According to DFT (r2SCAN), InAlPSb (Pmm2, orthorhombic) has a cell length a of 4.212 Å, a cell length b of 4.285 Å, a c-axis lattice parameter of 6.040 Å, a mass per unit volume of 4.486 g/cm^3, a mean NN distance of 2.530 Å and a smallest first-neighbour distance of aluminum of 2.443 Å.
According to r²SCAN+rVV10, TaWSe2Te2 (P3m1) (+1% biaxial strain in the (0001) plane) has a cell length a of 3.526 Å, a c-axis lattice parameter of 13.56 Å, a mass per unit volume of 8.842 g/cm^3, a mean NN distance of 2.638 Å, a smallest first-neighbour distance of selenium of 2.572 Å and a largest Se–ligand distance in the first coordination shell of 2.585 Å.